Simulation summary

crystal, space group, observed, functional, result
Sr4Ag2Au5, P2/m, -, DFT-r2SCAN, bare conduction-electron plasma energy Ep 3.96 eV; lowest unscreened intraband plasma energy over electric-field directions 3.63 eV; lowest plasmon energy ħω_pl 8.05 eV; localised surface plasmon Q factor (−ε1/ε2) for 633 nm light 0.29; fraction of incident sunlight absorbed by an opaque specimen 43 %; visible light transmittance of a 10 nm film 37 %
NbIrZn2, Pmmn, -, DFT-r2SCAN, spectral reflectance R(λ) at 450 nm 48 %; spectral reflectance R(λ) at 550 nm 54 %; spectral reflectance R(λ) at 633 nm 58 %; spectral reflectance R(λ) at 650 nm 58 %
Fr2PaF6, P-3m1, -, DFT-r2SCAN, E_hull 0.0 meV/atom; theoretical density 6.56 g/cm^3; SOC-corrected formation energy -3.653 eV/atom
NbV2Ru, Fm-3m, -, DFT-r2SCAN, imaginary part of the interband dielectric function at 0.5 eV 75; imaginary part of the interband dielectric function at 0.75 eV 77; imaginary part of the interband dielectric function at 1 eV 84; imaginary part of the interband dielectric function at 1.25 eV 58; imaginary part of the interband dielectric function at 1.5 eV 38; imaginary part of the interband dielectric function at 2 eV 37
CuP2, Pna21, CuP2 (P21/c): formation enthalpy = -121 kJ/mol (298 K), DFT-r2SCAN, ΔHf -0.08 eV/atom
TiMoFe4, F-43m, -, DFT-r2SCAN, electric field gradient (EFG) Vzz at titanium nuclei 0.00 ×10²¹ V/m²; electric field gradient (EFG) Vzz at molybdenum nuclei 0.00 ×10²¹ V/m²; electric field gradient (EFG) Vzz at iron nuclei -4.82 ×10²¹ V/m²; EFG asymmetry parameter η at the Fe site 0.00
δ-Y2Si2O7, Pnma, -, r2SCAN shifted to the HSE06 gap, direct optical absorption onset E_onset at 1 μm⁻¹ 7.62 eV; calculated absorption edge offset above Eg 0.59 eV; direct optical absorption onset E_onset at 10 μm⁻¹ 8.03 eV; absorption coefficient at 589 nm from direct transitions 0.00 per μm; theoretical maximum power conversion efficiency of a 0.5 μm thick solar cell from direct absorption 0.0 %
Nb3VRu2, Cmmm, -, DFT-r2SCAN, DOS at EF 0.43 per eV per atom
Li2Mn(SO4)2, P21/c, -, r2SCAN+U, Pugh ratio (K/G) 1.84; longitudinal sound velocity vL 5.50 km/s; shear-wave speed cs 3.09 km/s; average elastic wave velocity vm 3.44 km/s; characteristic Debye temperature Θ 445 K; minimum phonon thermal conductivity 1.2 W/mK
Y6Si2TeSe3, C2/m, -, r2SCAN+rVV10, "resistivity × MFP, worst axis 35.9 ×10⁻¹⁶ Ω m²"
Cs2HgTl2Te2, C2/m, -, r2SCAN+rVV10, Tl–Te nearest-neighbor distance 3.15 Å; Hg–Tl nearest-neighbor distance 3.21 Å; Cs–Hg nearest-neighbor distance 3.73 Å
Fr2RbInI6, Fm-3m, -, r2SCAN+rVV10, m*_DOS (electrons) 0.38 m₀; Nc at 300 K 5.8e+18 per cm³; splitting between the lowest and second-lowest conduction bands 2.19 eV; effective mass (holes) 1.8 m₀; hole DOS effective mass 6.6 m₀; NV (300 K) 4.2e+20 per cm³